Computed values

ordered Ga₀.₅Al₀.₅S [Pnma] | r²SCAN (remark: without LO-TO splitting) | highest phonon wavenumber at q = 0 (without LO–TO splitting) 515 cm^-1
Mg₂ZnO₃ [Cc], under biaxial strain of +1.2% in the (001) plane | GGA-PBEsol (remark: without LO-TO splitting) | highest phonon wavenumber at q = 0 (without LO–TO splitting) 530 cm^-1
LaFe₂Ga₂ [I4/mmm] | HSE (remark: doubtful: the result may have an error that comes from the set-up or the analysis; without LO-TO splitting) | highest phonon wavenumber at q = 0 (without LO–TO splitting) 248 cm^-1
ZrNbW₂N₂ [Amm2] | MACE-MPA-0 (machine-learned potential) (remark: without LO-TO splitting) | highest phonon wavenumber at q = 0 (without LO–TO splitting) 458 cm^-1
Pb₄Bi₂O [I4/mmm] | r²SCAN (remark: without LO-TO splitting) | highest phonon wavenumber at q = 0 (without LO–TO splitting) 102 cm^-1
CaCu₄Cd [F4̄3m] | HSE (remark: without LO-TO splitting) | highest phonon wavenumber at q = 0 (without LO–TO splitting) 226 cm^-1
AgCdIrH₆ [F4̄3m], same cell size and shape as NaCdIrH₆ | HSE (remark: without LO-TO splitting) | highest phonon wavenumber at q = 0 (without LO–TO splitting) 2132 cm^-1
Zn₂SnSiAs₄ [I4̄2m] | DFT-LDA (remark: without LO-TO splitting) | highest phonon wavenumber at q = 0 (without LO–TO splitting) 409 cm^-1
Ge₃As₄ [P4̄3m] | GGA-PBEsol (remark: without LO-TO splitting) | highest phonon wavenumber at q = 0 (without LO–TO splitting) 271 cm^-1
Ca₃AgSn₂ [P4/mmm] | HSE (remark: without LO-TO splitting) | highest phonon wavenumber at q = 0 (without LO–TO splitting) 181 cm^-1
KCuH₂ [C2/m], +3% strain along the [001] axis, no transverse cell relaxation | r²SCAN (remark: without LO-TO splitting) | highest phonon wavenumber at q = 0 (without LO–TO splitting) 1379 cm^-1
Ti₂SnO₆ [Ima2] | rigid-ion Morse (force field) (remark: without LO-TO splitting) | highest phonon wavenumber at q = 0 (without LO–TO splitting) 947 cm^-1
ScCo₂Al [Fm3̄m] | PET-OMat-S (machine-learned potential) (remark: without LO-TO splitting) | highest phonon wavenumber at q = 0 (without LO–TO splitting) 311 cm^-1
MgZnPbSnS₄ [P2/m], +2.4% uniaxial deformation along [010] | BEEF-vdW (remark: without LO-TO splitting) | highest phonon wavenumber at q = 0 (without LO–TO splitting) 253 cm^-1
Cs3KRb2Au3I3 [Cm] | r2SCAN+D3(BJ) (remark: without LO-TO splitting) | highest phonon wavenumber at q = 0 (without LO–TO splitting) 103 cm^-1
Pb2CoZnO2Se2 [P3m1] | r²SCAN (remark: not the ground state; without LO-TO splitting) | highest phonon wavenumber at q = 0 (without LO–TO splitting) 569 cm^-1
ordered Ga₀.₂₅Al₀.₇₅Bi [P4̄m2] | GGA-PBEsol (remark: without LO-TO splitting) | highest phonon wavenumber at q = 0 (without LO–TO splitting) 303 cm^-1
In₄N₃As [P3m1] | SOGGA (remark: doubtful: the k-mesh, or the interpolation on it, may be too coarse; without LO-TO splitting) | highest phonon wavenumber at q = 0 (without LO–TO splitting) 532 cm^-1
TiPtAl [P6₃/mmc], +2.4% uniaxial deformation along [112̄0] | HSE (remark: without LO-TO splitting) | highest phonon wavenumber at q = 0 (without LO–TO splitting) 342 cm^-1
SrAg₂Se₂ [P3̄m1] | r2SCAN+D4 (remark: without LO-TO splitting) | highest phonon wavenumber at q = 0 (without LO–TO splitting) 168 cm^-1
Eu2Pd3 [Immm] | GGA-PBEsol (remark: without LO-TO splitting) | highest phonon wavenumber at q = 0 (without LO–TO splitting) 202 cm^-1
CsHF [C2/m], pressure: 1.5 GPa | r²SCAN (remark: without LO-TO splitting) | highest phonon wavenumber at q = 0 (without LO–TO splitting) 4171 cm^-1
Sc₄AsP₂Te [Cmmm] | GGA-PBEsol (remark: without LO-TO splitting) | highest phonon wavenumber at q = 0 (without LO–TO splitting) 301 cm^-1
CdMgSSe [R3m], under biaxial strain of +0.75% in the (0001) plane | r²SCAN (remark: without LO-TO splitting) | highest phonon wavenumber at q = 0 (without LO–TO splitting) 362 cm^-1